| crystal | symmetry | functional | electric field gradient V_zz at S [×10²¹ V/m²] | η_Q(S) | S quadrupolar coupling magnitude [MHz] | highest S NQR frequency [MHz] |
|---|---|---|---|---|---|---|
| NaS₂Y | R3̄m | r2SCAN | -0.05 | 0.00 | 0.084 | 0.042 |